Computed values

Q: What does scalar-relativistic r2SCAN give for a neutral Ni atom interacting with a neutral Sn atom in vacuum (lowest electronic state found, positive if the Sn end is positive)?
A: The dipole moment (0.3 Å apart) is 1.64 D, the dipole moment (0.35 Å apart) is 0.89 D, the dipole moment (0.4 Å apart) is 1.81 D, the dipole moment (0.45 Å apart) is 0.68 D, the dipole moment (0.5 Å apart) is -0.77 D and the dipole moment (0.6 Å apart) is -1.01 D.